Calculated properties

LDA predicts that a two-dimensional crystal of Mo2S2SeTe (Cm) (number of layers: 2) has a hole mass (harmonic mean over directions) of 1.378 m_e.